First-principles data

* copper metagermanate, neutral point defect V$_\text{Cu}$ in a sheet, 30-site supercell: HSE12 (remark: not the ground state; doubtful) theoretical maximum gap around the Fermi energy 2.350 eV